Computed values

* Cl2Co, nanosheet, under an in-plane biaxial strain of +3.6%: DFT-r2SCAN (remark: without LO-TO splitting) highest phonon wavenumber at q = 0 (without LO–TO splitting) 245 1/cm
* paraelectric LiO3Ta, biaxially strained by +1.5% in the (0001) plane: HSE06@PBE theoretical E_gap 5.09 eV [observed: unstrained LiO3Ta (R3c): band gap = 4.7 eV]
* rhombohedral MgSe2Sr (space group R-3m): DFT-PBE minimum optical phonon frequency ω_min at the Γ point (imaginary modes negative) 108.5 1/cm
* tetragonal O6Sc2SrTi (space group P4/mmm): DFT-PBEsol theoretical E_gap 0.23 eV
* trigonal BGa2Sb3 (space group P3m1): DFT-PBEsol θ_D from elastic constants 289.3 K
* orthorhombic CsGdMgS3 (space group Cmcm): PBE+U largest local magnetic moment (spin contribution) 6.860 Bohr magnetons
* cubic O2Ti (space group Fd-3m): rigid-ion Morse (force field) Voigt–Reuss–Hill shear modulus 25.01 GPa, VRH Young's modulus 68.81 GPa [observed: O2Ti (phase not stated): shear modulus = 113 GPa (polycrystal, 298 K); O2Ti (rutile, P42/mnm): Young's modulus = 283 GPa (ceramic)]
* orthorhombic ordered Sn0.1Si0.4Ge0.5 (space group Imm2), biaxially strained by +1% in the (001) plane: DFT-PBEsol theoretical E_gap 0.15 eV
* tetragonal Bi2O2S (space group I4/mmm): CHGNet 0.3.0 (machine-learned potential) minimum optical phonon frequency ω_min at the Γ point (imaginary modes negative) -80.33 1/cm
* rhombohedral ordered ZnS0.5Te0.5 (space group R3m), biaxially strained by -0.8% in the (0001) plane: PBE+D3 (remark: doubtful: the gap is so narrow that the bands may be inverted) hole effective mass (harmonic mean over directions) 0.177 mₑ
* cubic perovskite O3SrTi: DFT-PBE (remark: doubtful) hole effective mass (harmonic mean over directions) 1.153 mₑ
* trigonal S (space group P3_121): CHGNet 0.3.0 (machine-learned potential) elastic stiffness constant C11 2.86 GPa, elastic stiffness constant C12 2.53 GPa, elastic stiffness constant C13 2.50 GPa, elastic stiffness constant C33 26.74 GPa, elastic stiffness constant C44 -0.16 GPa
* cubic AlNb6Sb (space group Pm-3): rSCAN volume 18.1 Å³/atom
* Hf2S3Se3Sn, nanosheet, under an in-plane biaxial strain of -3%: DFT-PBEsol (remark: doubtful) ionisation energy 5.87 eV
* Sn2TeS (space group P4/mmm): DFT-PBE volumetric mass density 5.622 g/cm3, mean nearest-neighbor separation 3.082 Å, lattice constant a 4.359 Å, length of lattice vector c 6.172 Å, mean Sn-site bond distance (CN = 6) 3.084 Å
* tetragonal Ba2Mn2O7Sr (space group I4/mmm): PBE+U ΔE_f -2.55 eV per atom